Computed values

According to PET-OMat-S (machine-learned potential), NpSb (space group #123) has a heat of formation of -0.2 eV per atom.
At the vdW-DF2 level, Mn3CoNi12 (space group P4/mmm) (remark: doubtful: it includes the strain energy of another functional's geometry) shows a heat of formation of 0.0 eV per atom.
At the GGA-PBEsol level, LaNiRuGe2 (space group #119) shows a heat of formation of -0.7 eV per atom.
At the HSE level, TaWCSi (space group R3m) (remark: doubtful: it includes the strain energy of another functional's geometry) shows a heat of formation of -0.1 eV per atom.
At the r2SCAN-L level, Nb3Sn2 (space group #127) (remark: doubtful: it includes the strain energy of another functional's geometry) shows a heat of formation of 0.1 eV per atom.
According to GGA-PBEsol, HfFe2 (space group #227) has a heat of formation of -0.4 eV per atom.
According to r²SCAN, Sc8Si (space group I4/mmm) has a heat of formation of -0.1 eV per atom.
At the GGA-PBEsol level, Zr4MoN5 (space group #166) shows a heat of formation of -1.6 eV per atom.
According to r²SCAN, GdYSb2 (space group R-3m) (remark: doubtful: it includes the strain energy of another functional's geometry) has a heat of formation of -1.4 eV per atom.
At the AM05 level, Ca2Pd2Zn (space group #71) (remark: doubtful: it includes the strain energy of another functional's geometry) shows a heat of formation of -0.6 eV per atom.
At the r²SCAN level, ScSbRu2O6 (space group #12) shows a heat of formation of -1.3 eV per atom.
According to OFR2, Ti2IrCo (space group #166) (remark: doubtful: it includes the strain energy of another functional's geometry) has a heat of formation of -0.7 eV per atom.
According to PET-OMat-S (machine-learned potential), NbV4Co5 (space group #123) has a heat of formation of -0.1 eV per atom.
At the r2SCAN-L level, UPt5Al2 (space group I4/mmm) (remark: doubtful: it includes the strain energy of another functional's geometry) shows a heat of formation of -0.9 eV per atom.
At the r2SCAN+rVV10 level, La2FeGaC (space group #123) shows a heat of formation of -0.3 eV per atom.
At the r²SCAN level, RhC6N6H3 (space group #162) shows a heat of formation of 0.2 eV per atom.
According to MACE-MPA-0 (machine-learned potential), Ti2SiMoC4 (space group P3m1) has a heat of formation of 0.0 eV per atom.
At the LDA level, C12H12Br2Cl2AgN2 (space group P-1) (remark: doubtful: it includes the strain energy of another functional's geometry) shows a heat of formation of -0.2 eV per atom.
At the PET-OMat-S (machine-learned potential) level, Ti3NbCN3 (space group Amm2) shows a heat of formation of -1.4 eV per atom.
According to r2SCAN+rVV10, C5H12Te4 (space group I-4) has a heat of formation of 0.1 eV per atom.
At the HSE level, Cs2SnF2Br2Cl2 (space group #69) shows a heat of formation of -1.9 eV per atom.
According to GGA-PBEsol, Mg2MnCl6 (space group #12) (spin-polarized, FM) (remark: doubtful: it includes the strain energy of another functional's geometry) has a heat of formation of -1.6 eV per atom.
According to PET-OMAD-S (machine-learned potential), Al5N2As2Sb (space group #160) has a heat of formation of -0.3 eV per atom.
According to LDA, In3BN2Sb2 (space group #6) (remark: doubtful: it includes the strain energy of another functional's geometry) has a heat of formation of -0.1 eV per atom.